Simulation summary

When Ga12MgY4 (space group Im-3m, cubic) is calculated with r²SCAN, the average atomic basin volume of yttrium from Bader analysis is 16.2 Å3, the average atomic basin volume of magnesium from Bader analysis is 6.5 Å3 and the average atomic basin volume of gallium from Bader analysis is 21.5 Å3.

When C2SSiZr4 (space group P-6m2, hexagonal) is calculated with r²SCAN, the average atomic basin volume of zirconium from Bader analysis is 13.0 Å3, the average atomic basin volume of silicon from Bader analysis is 24.4 Å3, the average atomic basin volume of carbon from Bader analysis is 14.8 Å3 and the average atomic basin volume of sulfur from Bader analysis is 20.9 Å3.

When Fr3Ni2O4 (space group P21/m, monoclinic) is calculated with r2SCAN+U, the average atomic basin volume of francium from Bader analysis is 35.3 Å3, the average atomic basin volume of nickel from Bader analysis is 12.4 Å3 and the average atomic basin volume of oxygen from Bader analysis is 14.4 Å3.

We ran r2SCAN+U on Fe3Mg2Mo5O30Sr10 (space group P-1, triclinic) and found that its average atomic basin volume of strontium from Bader analysis is 15.7 Å3, its average atomic basin volume of magnesium from Bader analysis is 4.5 Å3, its average atomic basin volume of iron from Bader analysis is 7.4 Å3, its average atomic basin volume of molybdenum from Bader analysis is 8.7 Å3 and its average atomic basin volume of oxygen from Bader analysis is 12.8 Å3.

We ran r²SCAN on Ca3Ni2Si4 (space group C2/m, monoclinic) and found that its average atomic basin volume of calcium from Bader analysis is 13.9 Å3, its average atomic basin volume of nickel from Bader analysis is 20.8 Å3 and its average atomic basin volume of silicon from Bader analysis is 23.5 Å3.

We ran r²SCAN on In2La2Zn15 (space group R-3m, rhombohedral) and found that its average atomic basin volume of lanthanum from Bader analysis is 22.4 Å3, its average atomic basin volume of zinc from Bader analysis is 16.1 Å3 and its average atomic basin volume of indium from Bader analysis is 20.5 Å3.

We ran r²SCAN on Ag3Pt (space group R-3m, rhombohedral) and found that its average atomic basin volume of platinum from Bader analysis is 17.8 Å3 and its average atomic basin volume of silver from Bader analysis is 16.1 Å3.

We ran r²SCAN on Cs2HfLi2S4 (space group C2/m, monoclinic) and found that its average atomic basin volume of cesium from Bader analysis is 34.8 Å3, its average atomic basin volume of lithium from Bader analysis is 3.4 Å3, its average atomic basin volume of hafnium from Bader analysis is 12.8 Å3 and its average atomic basin volume of sulfur from Bader analysis is 32.2 Å3.